First-principles data

Crystal; Space group; Method; Mean bond length between the Ti site and its 13 nearest neighbours [Å]
TiPtNi2Si4; Pm; DFT-PBEsol; 2.880